Computed values

We ran r2SCAN+rVV10 on a surface Al atom (bonded to 6 Ru and 2 Al, and to F of the adsorbate; 0.2 Å above the adsorbate-free surface's top heavy atom; one of 2 alike) beside intact adsorbed TiF4 on pristine RuAl(110) (θ = 1.00 nm⁻²) and found that its minimum bond distance r<sub>min</sub>(Al–Ru) is 2.56 angstrom, its longest Al–Ru bond is 2.69 angstrom, its smallest bond length d(Al–Al) is 2.98 angstrom, its longest Al-Al bond distance is 3.02 angstrom and its interatomic distance of the Al-F bond (substrate to adsorbate) is 1.85 angstrom.